First-principles data

slab model of the tetragonal Hf$_{0.5}$Zr$_{0.5}$O$_{2}$ (110) surface (P42/nmc, free-standing, 8 cation layers), indexed on a 3.6 × 3.6 × 5.2 Å cell, Hf and Zr in alternate planes, with 2 × (O replaced by 2 F) on each face per 26 Å² cell
functional: r2SCAN+rVV10
remark: not checked against measurements
relative energy of the parent bulk polymorph, referenced to bulk monoclinic P21/c: 94.9 meV per cation

free-standing (100) slab of cubic (Fm-3m) ZrO$_{2}$ with 2 cation layers, bare, held to its symmetry
functional: LDA on r2SCAN+rVV10 geometries
remark: not checked against measurements
relative energy of the parent bulk polymorph, referenced to bulk monoclinic P21/c: 94.9 meV per cation